{"compound": "a-InGaZnO4", "system": "O atom (bonded to 3 In and 1 Zn; 3.33 Å from the defect) at interstitial H (charge -1; as a hydroxyl; nearest metals Zn at 2.5 Å, Ga at 2.7 Å, Zn at 2.7 Å, In at 2.8 Å and Zn at 2.8 Å)", "method": "LAK on r²SCAN geometries", "remark": "such values missed their lab check; a learned potential made the glass; metals trap two of the electrons, and in HSE06 such forms are almost never as stable as charge +1; includes a lasting rearrangement of the glass", "¹⁷O C_Q [MHz]": 2.45}